Calculated properties

Crystal  Space group  System  Method  Remark  Result
single C atom bound to the Si-terminated tetragonal WSi2(112) slab already carrying 4.8 Cl adatoms per nm²  -  supercell area of 1.24 nm²  rev-vdW-DF2  this method missed its lab check on clean surfaces; the surface itself rearranges  change in adsorption energy from the clean surface (positive if weaker) 0.16 eV
theta-Al2O3  C2/m  Ga on Al's site next to Mg on Al's site, charge +1, spin 1, on the Al site with 4 O at a mean 1.77 Å and the Al site with 6 O at a mean 1.93 Å, about C1 symmetry, nucleus: O with 3 Al at 1.77 to 1.87 Å, 2.63 Å from the atom with the most spin  HSE06  -  net p spin on the atom (in its PAW sphere) 0.051 electrons
hydrolysis of the Si-Si bond in Si(OH)3-SiF3 (a cluster model of silicon) in aqueous solution  -  extra explicit H2O: 3, medium: pure water, mechanism: associative  ωB97M-V/SMD//B3LYP-D4  this method missed its lab check  electronic energy of the product complex relative to the separated reactants -160.1 kJ/mol
a-In–Ga–Zn–O with cation ratio In:Ga:Zn = 1:1:2  -  O atom (neighbours Ga at 1.84 Å (which has 4 O), Zn at 1.89 Å (4 O), In at 2.12 Å (5 O); 2.64 Å from the defect) at interstitial H (charge -1; as H on metal; nearest metals Zn at 1.7 Å, In at 2.0 Å, In at 2.8 Å, Zn at 3.1 Å and Ga at 3.4 Å)  LAK ΔSCF on r²SCAN geometries  not checked against measurements; a learned potential made the glass; usually not the lowest form at this charge; without the cell's charged background, about 0.2 eV higher per unit of positive charge  core-level O 1s binding-energy shift (relative to its element's mean in the defect-free film) -0.40 eV
amorphous In-Ga oxide (In:Ga = 2:1)  -  O atom (of a hydroxyl; neighbours In at 2.15 Å (which has 5 O), In at 2.20 Å (6 O), In at 2.25 Å (6 O); H at 0.986 Å; 0.99 Å from the defect) at interstitial H (charge +1; as a hydroxyl; nearest metals In at 2.5 Å, In at 2.7 Å, Ga at 2.7 Å, In at 2.7 Å and In at 2.9 Å)  r²SCAN with a full core hole  such values missed their lab check; a learned potential made the glass  shift of the onset of the O K-edge absorption (relative to the same atom without the defect) 2.39 eV; shift of the centroid of the O K-edge absorption (relative to the same atom without the defect) 1.11 eV
O/Mo(110) (2×1), 0.5 ML in threefold hollow sites  -  band of the symmetric N-H stretch of NH2 bonded to Mo and N (one mode per cell) at the reacting site after the step N2H4 → NHNH2* + H* (N2H4 dissociates at a bond to H), 1.1 nm² surface cell  r²SCAN+rVV10  not checked against measurements; the product may have lower forms  infrared intensity (per cell, field normal to the surface) 1.5 km/mol
an α-In2Se3-type monolayer of AlGaSe3 (Se-Al-Se-Ga-Se from the bottom)  -  relaxed from a polar start, fourfold metal below and sixfold above  PBEsol with spin-orbit coupling  not checked against measurements; another form is lower than the polar one  valence band maximum relative to the vacuum above (at 0.28 of the way from Γ to M) -6.013 eV; conduction band minimum relative to the vacuum above (at M) -4.977 eV
amorphous ternary oxide containing gallium and zinc in a mole ratio of 5 to 1  -  O vacancy holding one H (charge 0; as H on metal; the missing O was bonded to 2 Ga and 2 Zn; nearest metals Zn at 1.8 Å, Ga at 1.9 Å, Ga at 2.0 Å, Zn at 2.2 Å and Ga at 3.3 Å)  LAK on r²SCAN geometries  not checked against measurements; a learned potential made the glass; it may ionize in a larger cell; this form is never the stable one in HSE06  standard deviation of the whole ESR pattern from In, Ga and H hyperfine splittings 163.2 mT; standard deviation of the whole ESR pattern from In, Ga and H hyperfine splittings (without the nucleus that adds most) 11.7 mT; participation ratio of the spin (as a share of a cell of about 170 atoms) 0.024
trinickel aluminide  No. 221  Ni lattice sites left vacant at random, starting from ferromagnetic order, with defects on 8% of nickel positions, or 5.8 out of 100 sites in the crystal  PBEsol  -  shortest distance from Al to the nearest Al 3.27 Å; shortest distance from Al to the nearest Ni 2.39 Å; shortest distance from Ni to the nearest Ni 2.40 Å
(110) surface of tungsten, initially bare, with 21.2 oxygen atoms added per square nanometer  -  recoil ejection of O from the surface, outermost O coordinated to 1 W of the surface, one run after a 9.18 eV kick straight out along the normal, lateral cell area 0.85 nm², 0 K  r²SCAN molecular dynamics  -  gain in potential energy (at 5.41 fs) 2.78 eV; gain in potential energy (at 12.45 fs) 5.57 eV; gain in potential energy (at 21.87 fs) 6.84 eV; gain in potential energy (at 36.22 fs) 7.62 eV; gain in potential energy (at 57.03 fs) 8.07 eV
a-In–Ga–Zn–O with cation ratio In:Ga:Zn = 2:1:3  -  Ga atom (with a share of the trapped electrons; neighbours O at 1.88, 1.93 and 1.96 Å; nearest metal Zn at 2.65 Å; 1.74 Å from the defect) at an O vacancy holding one H (charge -1; as H on metal; the missing O was bonded to 1 In, 1 Ga and 1 Zn; nearest metals Zn at 1.7 Å, Ga at 1.7 Å, In at 2.3 Å, In at 2.8 Å and Zn at 3.2 Å)  LAK on r²SCAN geometries  such values missed their lab check; a learned potential made the glass; it may ionize in a larger cell; metals trap two of the electrons, and in HSE06 such forms are almost never as stable as charge +1  quadrupole coupling C_Q of ⁷¹Ga -22.6 MHz; field-gradient asymmetry η 0.55
titanium disilicide  No. 70  freestanding 1.24 nm (010) film, shortest axis: a, longest axis: c, atomic layers: 18, termination: Si on both faces (cut 0.72 Å above the next Ti layer), top-face adsorbate: ordered H, coverage: 4.9 atoms/nm², temperature: 300 K, transport direction: [10-1]  r²SCAN  not checked against measurements  ballistic conductance per width 6.21 G₀/nm; ballistic conductance per cross-sectional area 0.389 ×10¹⁵ S/m²; ratio to the bulk's ballistic conductance per area 0.668; ratio to the bulk's conductivity (at the same constant relaxation time) 0.415; ratio to the clean film's ballistic conductance (along the same crystal direction) 0.844
amorphous ternary oxide containing indium and zinc in a mole ratio of 1 to 2  -  Zn atom (bonded to 4 O at 1.93 to 2.01 Å), quenched, defect-free, sample ID 3  r²SCAN  such values missed their lab check; a learned potential made the glass  quadrupole coupling C_Q of ⁶⁷Zn -14.8 MHz; field-gradient asymmetry η 0.47
gallium nitride  -  Sc_{Ga}-F_{N} pair, overall spin moment 0 μB when the defect charge is +2, 1 μB when it is +1  HISS  one charge is never the lowest (negative U); one vibration describes it poorly; such values missed their lab check  Huang Rhys factor (charge +2, from the geometry of charge +1) 50; effective phonon energy (charge +2, along the +2/+1 configuration coordinate) 30 meV; effective phonon energy (charge +1, along the +2/+1 configuration coordinate) 32 meV; emission width at 0 K (hole capture at charge +1) 0.51 eV
octafluorocyclobutane adsorbed on chlorinated monoclinic HfO2(-111), with 2.3 terminal Cl and 6.9 bridging Cl per nm²  -  associative (non-dissociative) adsorption at 0.76 nm⁻²  r²SCAN+rVV10  -  deformation energy of the surface 0.00 eV; deformation energy of the adsorbate 0.00 eV; interaction energy of the deformed adsorbate and surface -0.36 eV; nonlocal dispersion term of the adsorption energy -0.29 eV
GaAs(110) slab, initially bare, with F surface coverage of 17.7 atoms per square nanometre  -  1.35 nm² supercell  RPBE//r²SCAN+rVV10  a rebuilt layer, which a real surface needn't reach; r2SCAN+rVV10 missed its lab check on level shifts  shift of the vacuum level from the unmodified surface (against the potential deep in the slab) 1.37 eV